Task: estimate the r2SCAN+rVV10 result for triclinic C₁₁H₁₀N₄ in P-1.
Answer: electron effective mass for density of states calculations 2.9 m₀, Nc at room temperature 1.3e+20 per cm³, E_CB2 − E_CB1 0.36 eV, hole eff. mass 6.3 m₀, density of states effective mass of holes 8.9 m₀ and Nv at room temperature 6.6e+20 per cm³

Q: What does r2SCAN+U give for orthorhombic TlCdVF₆ in Imma?
A: The electron effective mass for density of states calculations is 35 m₀, the Nc at room temperature is 5.2e+21 per cm³, the energy of the next same-spin conduction band above the lowest conduction band is 0.00 eV, the hole eff. mass is 8.6 m₀, the density of states effective mass of holes is 10 m₀ and the Nv at room temperature is 8.1e+20 per cm³.